Crystal, Space group, Case, Theory, Remark, Result
amorphous In-Ga-Zn oxide (In:Ga:Zn = 2:1:1), -, "Ga atom (bonded to 4 O; 2.82 Å from the defect) at interstitial H (charge +1; as a hydroxyl; nearest metals Zn at 2.3 Å, Zn at 2.3 Å, In at 2.6 Å, Ga at 2.8 Å and In at 3.0 Å)", DFT-r2SCAN, "not checked against measurements; a learned potential made the glass; without the cell's charged background, about 0.2 eV higher per unit of positive charge; with the core hole its sign may differ", initial-state gallium 1s core-electron binding energy minus its mean value in the film without defects -0.27 eV; initial-state ΔBE(Ga 1s) vs. the same atom without the defect 0.10 eV
cubic SiC, F-43m, "substitutional Ga on the Si site at the (111) intrinsic stacking fault, charge q = -1, vs. the same site in the bulk on the polar fault's lower-energy side", PBEsol on rescaled r2SCAN geometries (VASP), not checked against measurements; uncertain by about 0.01 eV from the potential step across the fault, relative energy of the site with local hexagonal stacking 0.3 Å from the fault midplane on the cation-face side 0.082 eV; site energy at 2.2 Å from the fault center toward the anion face (hexagonal stacking) -0.028 eV
clean p(2×2)-reconstructed Ge(100) surface with asymmetric (buckled) dimers after uptake of 1.6 HF/nm², -, A = 1.28 nm² per surface cell, r2SCAN+rVV10, from a provisional projection, "ICOHP(F-Ge), mean for added F bonded to 1 Ge -6.74 eV; ⟨ICOBI⟩(F–Ge), added F, CN_Ge = 1 0.66"
TS for inward diffusion of C at W(110), -, "1.8 carbon atoms nm⁻², on the path linking the energetically preferred shallow (≤ 2.15 Å) and deeper (2.15–4.3 Å) subsurface positions", rev-vdW-DF2, -, maximum host-atom displacement Δr_max 0.36 Å; host deformation energy 2.10 eV
wurtzite Al0.83Sc0.17N with Lu on 16.7% of the cation sites, -, "stress-free, one quasi-random Al32Sc8Lu8N48 cell", DFT-PBEsol, -, "ε_11^S (static, ⊥ c) 9.98; ε_∥(0) for E ∥ c at fixed strain 13.23"
gaseous NbH2, -, name: niobium dihydride, ωB97M-V//ωB97X-D3(BJ), "not a one-electron transition, so may not be a spectrum's first strong band", weight of Nb-centered 4d orbitals in the vertical-ionization hole orbital 56 %; weight of Nb-centered 5s orbitals in the vertical-ionization hole orbital 38 %; weight of the vertical-ionisation hole orbital outside the span of the occupied free-atom shells 4 %; RMS radius of the vertically ionized orbital 1.6 Å
a single Au adatom on Au(111), -, -, RPBE, the same calculation in r2SCAN+rVV10 missed its lab check on metal adatoms, adsorption energy relative to the free atom (negative = bound) -1.977 eV
one K atom on free-standing monolayer 1H-MoSe2 with O in place of one Se of the upper face, -, at the transition state for passing through, r2SCAN+rVV10, -, "r_min(K–Se) 2.69 Å; deformation energy, E_def, of the 2D sheet 6.04 eV"
pristine amorphous HfO2 surface, -, "etch step COF2(g) → COF (on 1 Hf and 1 O) + F (on 2 Hf) (COF2 breaking its C-F bond), A = 1.19 nm² per surface cell", r2SCAN+rVV10, not checked against measurements; no saddle was found; one patch of a glass that a learned potential made; the barrier from the intact adsorbed state is unknown, activation energy from the initial state 0.00 eV
aqueous cleavage of the Si-N bond of SiH3-NHSiH3 (a cluster model of hydrogen-rich nitride or polysilazane) by F⁻, -, "explicit solvation by 3 further H2O, 1 mol dm⁻³ etchant, by an associative mechanism", DLPNO-CCSD(T)/CBS//B3LYP-D4 plus ωB97M-V/SMD solvation, this method missed its lab check, "reactant-complex free energy at 25 °C, referenced to the free reactants 24.8 kJ mol⁻¹; activation free energy from the separated reactants to the first transition state (Si–F bond formation) at 25 °C 46.5 kJ mol⁻¹; free energy of intermediate 1 (adduct) at 25 °C with respect to the separated reactants 42.7 kJ mol⁻¹; ΔG‡(TS2, H transfer) measured from the separated reactants at 25 °C 70.8 kJ mol⁻¹; ΔG of the second intermediate vs. separated reactants (adduct, 25 °C) 58.7 kJ mol⁻¹; relative free energy of the product complex (PC) at 25 °C, with the sum of the isolated reactants set to zero 18.3 kJ mol⁻¹"
the gas-phase reaction Sn(vinyl)4 → SnH(vinyl)3 + C2H2, -, -, ωB97M-V//PBE0-D3(BJ), not checked against measurements, "ΔH^‡(298 K), single step 335.6 kJ mol⁻¹; ΔG‡ (298 K, 1 bar), one step 335 kJ mol⁻¹; ΔG‡ (500 K, 1 bar), one step 334 kJ mol⁻¹; ΔG‡ (700 K, 1 bar), one step 333 kJ mol⁻¹"
wurtzite AlN with Zn on 16.7% of the cation sites and Si on 16.7% of the cation sites, -, "(0001) film at -1% biaxial strain, one quasi-random Al32Zn8Si8N48 cell", DFT-PBEsol, not checked against measurements, piezoelectrically stiffened longitudinal sound velocity along the c axis 10.23 km/s
gaseous CuCl(N2), -, name: chloro(dinitrogen)copper, CCSD(T)//ωB97X-D3(BJ), not checked against measurements, VIE 10.01 eV; AIE 10.05 eV; E(neutral) − E(anion) with both at the neutral equilibrium geometry -0.10 eV; adiabatic EA 0.34 eV; anion vertical detachment energy 0.91 eV
"bare NiSi(010), in the setting Pnma, whose b is the shortest axis", -, "C atom (bonded to H, 2 C and Co; one of 2 alike) of intact adsorbed CoCp(CO)2, coverage 0.89 per nm²", r2SCAN on r2SCAN+rVV10 geometries, "the thin slab distorts; the surface is metastable, as it has a lower form; partly dissociated, with a bond stretched by over 18%; a bond of the surface opens", "Q_Bader of C (ground state) -0.19 e; Bader charge of C with the core hole (hole charge included) -1.14 e; number of electrons gained by the adsorbate on core-hole formation from Bader analysis, which overestimates the charge transfer 0.85; peak-to-peak variation of the initial-state carbon 1s shift among like atoms 0.24 eV"
rhombohedral LiTaO3, R3c, "LiNbO3-type crystal, 1D strain normal to (0001), transverse cell dimensions held constant", DFT-PBEsol, past the first instability in r2SCAN, tensile Cauchy stress σ at a strain of 12% 24.6 GPa; tensile Cauchy stress σ at a strain of 15% 27.5 GPa; tensile Cauchy stress σ at a strain of 18% 30.0 GPa; tensile Cauchy stress σ at a strain of 19.5% 30.5 GPa; tensile Cauchy stress σ at a strain of 21% 30.6 GPa; tensile Cauchy stress σ at a strain of 24% 30.6 GPa
L12 Al3Sc, Pm-3m, vacancy of Al, DFT-r2SCAN, not checked against measurements, "relaxation volume -0.7 Å^3; lowest (most negative or least positive) strain derivative of the formation energy among defect orientations, (001) biaxial tension -2 meV/%; (dE_f/dε_∥)_max over orientations, (001) biaxial strain, tension positive 24 meV/%; dE_f/dε for uniaxial stress ∥ [100] (ε > 0 in tension, min. over orientations) -12 meV/%; strain derivative of the defect formation energy for uniaxial stress along [100] (tensile strain positive), maximum over defect orientations 10 meV/%"